Computed values

CuPt-ordered Ga2AsP in R3m / DFT (r2SCAN) / average Bader charge of Ga: 0.84 e / average Bader charge of As: -0.78 e / average Bader charge of P: -0.90 e
La2Au6Ge3 in P-62m / DFT (r2SCAN) / mean Bader atomic volume of lanthanum: 22.0 Å3 / mean Bader atomic volume of gold: 23.6 Å3 / mean Bader atomic volume of germanium: 16.8 Å3
Y4GeSe2 in Cmcm / r²SCAN+rVV10 / partial DOS of Y 4d states at EF per eV and Y atom: 0.74 / partial DOS of Ge 4s states at EF per eV and Ge atom: 0.010 / partial DOS of Ge 4p states at EF per eV and Ge atom: 0.071 / partial DOS of Se 4p states at EF per eV and Se atom: 0.060
La3Ru2Ga9 in Immm / DFT (r2SCAN) / reflectance dip wavelength: 630 nm / R at the reflectance dip: 51 %
ordered Zr0.5Ti0.5Mn in P4/mmm / DFT (r2SCAN) / spectral width of the indefinite-permittivity range: 0.00 eV / mean interband ε″ (800–2500 nm): 23
TlFePuO6 in C2/c / r²SCAN+U / volume per atom: 13.3 Å^3/atom
Zr2NbTe6 in C2/m / hybrid DFT (HSE06) / calculated electronic band gap: 0.00 eV
Lu2W3O12 in Pbcn / DFT (r2SCAN) / average electron effective mass: 1.80 m₀